Calculated properties

We ran a mean-field microkinetic model on rev-vdW-DF2 (worse than guessing on published processes) on thermal-mode ALD Ru on Ru(0001) (precursor: RuOF₄, co-reactant: B₂H₆) (doses: 10 Pa for 2 s then 100 Pa for 10 s, with 5 s purges) (remark: this model missed its lab check; no growth of Ru, with solid B2O3 favoured; that may be false, as this functional puts deposition too far uphill) and found that its net Ru gain per ALD cycle at a substrate temperature of 200 °C is 0.00 atoms/nm². When Rh adatom on a free-standing 1H-MoSe₂ monolayer containing a single top-layer Se vacancy (landing site when arriving from above, periodic 80-atom sheet) is calculated with r2SCAN+rVV10, the ε_HOMO relative to E_vac on the atom's side is -5.33 eV and the energy of the lowest unoccupied state referenced to the atom-side vacuum level is -4.77 eV. We ran HSE06-D3//r2SCAN+rVV10 on [AlMe2(OiPr)]2 adsorbed on α-cristobalite SiO2(101) with 4.9 single silanols per nm² (undissociated, 0.61 molecules/nm²) (remark: the same calculation in r2SCAN+rVV10 missed its lab check) and found that its adsorption energy (negative if bound) is -1.00 eV. When a shorted capacitor of tetragonal (P4mm) PbTiO3 (001) between Pt(001) electrodes (17 cation planes thick, ending in PbO, fcc Pt strained to fit the film, abrupt single-domain model, with La in place of all the outermost cations at its top interface, polarized away from the top interface) is calculated with TASK on r2SCAN+rVV10 geometries (remark: not checked against measurements; a band edge is near the Fermi level in r2SCAN+rVV10, so carriers may spill into the film), the through-thickness electric field in the film (positive along P, negative against it) is -2.9 MV/cm. We ran HSE06 hybrid DFT on interstitial hydrogen in low-density amorphous InGaZnO₄ (4.75 g/cm³) (Δμ = 0 relative to ½H₂, E_F = CBM, sample 8 with 168 atoms) (remark: a learned potential made the glass; not checked against measurements) and found that its ΔE_f of the most stable configuration among the sites, q = +1 is -1.33 eV and its E_form at the most stable site (q = -1, hydride only for q = -1) is 0.27 eV. We ran optB88-vdW//r2SCAN+rVV10 on the reaction Si-H* + MoOCl4 → Si-(MoOCl4·H)* on H-passivated Si(100)-2×1 with each dimer atom bonded to one H (1.18 nm² of surface per supercell) (remark: not checked against measurements) and found that its ΔE, separated reactants → adsorbed products is -0.57 eV. We ran ωB97X-D3(BJ) on gaseous BH(NH3)⁺ (doublet, cation of: amminehydridoboron) and found that its ZPE is 1.326 eV, its harmonic wavenumber of the lowest-frequency vibration is 123 cm-1 and its highest harmonic vibrational frequency is 3477 cm-1. We ran r2SCAN + T-matrix and Boltzmann transport on a substitutional W dopant (W_C) in cubic diamond (carbon) (charge state +1, 1 unpaired electron, free-carrier scattering neglected, defect concentration 1 × 10²⁰ cm⁻³) (remark: this method missed its lab check on dopants that give free carriers; leaves out scattering by the defect's spin or reorientation; rough, as its electronic state depends on the k-points; the force constants are rough) and found that its mode-averaged phonon-defect scattering rate at ν = 4 THz is 1600 ns⁻¹, its mode-averaged phonon-defect scattering rate at ν = 6 THz is 52 ns⁻¹, its mode-averaged phonon-defect scattering rate at ν = 8 THz is 66 ns⁻¹, its mode-averaged phonon-defect scattering rate at ν = 12 THz is 190 ns⁻¹, its mode-averaged phonon-defect scattering rate at ν = 16 THz is 250 ns⁻¹ and its mode-averaged phonon-defect scattering rate at ν = 24 THz is 140 ns⁻¹.